{"formula": "ZrMoN2", "sg": "P-6m2", "xc": "r²SCAN", "mean density of states in a window of roughly ±0.4 eV centred on E_F [states/eV per atom]": 0.387}
{"formula": "Ba2Pt6BSb", "sg": "R-3m", "case": "neutral Ba_i, 30 atoms per supercell", "xc": "MS-PBEl", "mean density of states in a window of roughly ±0.4 eV centred on E_F [states/eV per atom]": 0.379}
{"formula": "Ti4Si2CN", "sg": "P-3m1", "case": "neutral N vacancy, 32-atom cell", "xc": "GGA-PBEsol", "mean density of states in a window of roughly ±0.4 eV centred on E_F [states/eV per atom]": 0.468}
{"formula": "Sr2Ni5PdSn", "sg": "Cm", "xc": "GGA-PBEsol", "mean density of states in a window of roughly ±0.4 eV centred on E_F [states/eV per atom]": 1.046, "isotropic shear modulus μ (Hill approximation) [GPa]": 28.05, "Young's modulus (Voigt–Reuss–Hill average) [GPa]": 76.56, "maximum phonon frequency at Γ (simulation cell) [cm^-1]": 252.3, "mixing energy relative to Sr2Pd6Sn and Sr2Ni6Sn in the C2/m structure [meV per atom]": 10.15, "isotropic Poisson ratio (VRH)": 0.365}
{"formula": "Zr4NbCN4", "sg": "R-3m", "case": "neutral Nb_Zr (next to 3 C and 3 N), 30 atoms per supercell", "xc": "r²SCAN", "mean density of states in a window of roughly ±0.4 eV centred on E_F [states/eV per atom]": 0.322}
{"formula": "Nb4ZnC2P", "sg": "P-6m2", "xc": "HSE", "mean density of states in a window of roughly ±0.4 eV centred on E_F [states/eV per atom]": 0.253}
{"formula": "Fe5Ga", "sg": "C2/m", "xc": "N12", "mean density of states in a window of roughly ±0.4 eV centred on E_F [states/eV per atom]": 0.885, "spin polarisation of the electronic states near the Fermi level [%]": -26.50, "highest spin moment of any atom [μB]": 2.406}
{"formula": "Mg3In", "sg": "P6_3/mmc", "case": "Ge_In, 1 of 12 replaced", "xc": "OFR2", "mean density of states in a window of roughly ±0.4 eV centred on E_F [states/eV per atom]": 0.427}